We ran r2SCAN+rVV10 on Sn on Bi's site in free-standing monolayer BiOCl (remark: one charge is never the lowest in HSE06 (negative U); such values missed their lab check) and found that its transition level above valence band (+1/0) is 1.91 eV, its transition level below conduction band (+1/0) is 1.28 eV, its transition level relative to the vacuum level (+1/0) is -5.80 eV, its transition level above valence band (0/-1) is 1.58 eV, its transition level below conduction band (0/-1) is 1.61 eV and its transition level relative to the vacuum level (0/-1) is -6.13 eV.
When the reaction IiPr → C9H15N2* + H* (by C-H scission, on the surface's metal atoms; IiPr = 1,3-diisopropylimidazol-2-ylidene) on clean (100) surface of TiN (1.16 nm² supercell) is calculated with optB88-vdW//r2SCAN+rVV10 (remark: not checked against measurements), the reaction energy (from the separated reactants to the adsorbed products) is -1.44 eV.
When O vacancy in amorphous In–Ga–Zn–O with a cation ratio In:Ga:Zn of 1:4:1 (model 6 (174 atoms/cell), Fermi level at EC, reservoir ½O₂) is calculated with DD-PBE0 (remark: a learned potential made the glass; not checked against measurements), the formation energy at the most stable site (charge +2) is 4.36 eV and the formation energy at the most stable site (charge 0) is 2.74 eV.
When gaseous Rh(EtCp)(C2H4) (name: (ethylcyclopentadienyl)(ethylene)rhodium) is calculated with B2GP-PLYP-D3(BJ)//ωB97X-D3(BJ), the electronic energy of the triplet relative to the singlet is 0.62 eV.
When an In atom (bonded to 5 O; 2.68 Å from the defect) at interstitial H (charge -1; as a hydroxyl; nearest metals In at 2.7 Å, In at 2.8 Å, In at 2.8 Å, In at 2.8 Å and In at 2.9 Å) in amorphous In-Zn-O with In:Zn = 5:1 is calculated with r2SCAN (remark: not checked against measurements; a learned potential made the glass; metals trap two of the electrons, and in HSE06 such forms are almost never as stable as charge +1; includes a lasting rearrangement of the glass; without the cell's charged background, about 0.2 eV higher per unit of positive charge; with the core hole its sign may differ), the initial-state In 1s binding-energy shift (relative to its element's mean in the defect-free film) is 0.35 eV and the initial-state In 1s binding-energy shift (relative to the same atom without the defect) is -0.05 eV.
When a C atom (bonded to 3 H and N; C-N 1.46 Å; one of 8 alike) of intact adsorbed Ta(NMe2)5 on Ir(111), with a quarter layer of O in fcc hollows (2×2) (coverage 0.98 per nm²) is calculated with r2SCAN ΔSCF on r2SCAN+rVV10 geometries (remark: its lab check passed, but had no case like this; at best metastable, as a reacted form is lower), the core-level C 1s binding energy (from the Fermi level, calibrated to one measured line) is 285.35 eV.
When the gas-phase dissociative electron attachment e⁻ + SiH3(hmds) → SiH3⁻ + hmds (hmds: bis(trimethylsilyl)amido) is calculated with PBE0-D3(BJ)//ωB97X-D3(BJ) (remark: not checked against measurements), the thermochemical threshold energy at 0 K is 3.08 eV.
When antipolar orthorhombic (Pbca) HfO2 with Al on 12.5% of the cation sites and compensating vacancies on 3.12% of the O sites, with the dopants filling adjacent cation planes in turn, normal to the polar phase's a axis (supercell of Hf₂₈Al₄O₆₂, σij = 0 for all components) is calculated with LDA (remark: not checked against measurements), the energy relative to the polar Pca21 phase is 0.6 meV per formula unit.